According to WC, ZnCdMgO3 in P3m1, No. 156 (+1.5% [1-100] uniaxial strain) (remark: doubtful) has a hole effective mass (harmonic mean over directions) of 1.097 m0.
In experiments on AlSb (F-43m), the band gap is 1.6 eV (300 K). According to GW (G₀W₀@LDA), aluminum antimonide has a calculated VBM–CBM gap of 1.6 eV.
According to GGA-PBE, ilmenite-type sodium niobate (+2% [11-20] uniaxial strain) has an energy relative to the unstrained structure of 2.296 meV/atom and a uniaxial stress σ (positive in tension) of 2.776 GPa.
According to PET-OMat-S (machine-learned potential), Hg2AsI in P3m1 has a ΔH_f of 0.0 eV atom⁻¹.